r2SCAN gives a Si vacancy (V_Si) near the interface of SiO$_2$ with the polar basal faces of 4H-SiC (z = 3.2 Å on the 4H-SiC side of interface 1 (Si-face (0001) 4H-SiC against SiO$_2$), bonded to 4 C atoms) (remark: one site in one model; the same calculation in HSE06 missed its lab check) a transition level above valence band of 4H-SiC (-1/-2) of 1.72 eV and a transition level above valence band of 4H-SiC (-2/-3) of 2.39 eV.